cubic Y₂O₃, O self-interstitial (Oᵢ), charge -1, spin 1/2, about C1 symmetry, nucleus: Y with 7 O at 2.25 to 2.46 Å, 2.46 Å from the atom with the most spin by DFT-HSE06 (remark: this charge is never the stable one; the isotropic part lacks core polarization) => ⁸⁹Y Fermi contact coupling a_iso -0.43 MHz, ⁸⁹Y uniaxial hyperfine constant (A∥ − a_iso)/2 -1.61 MHz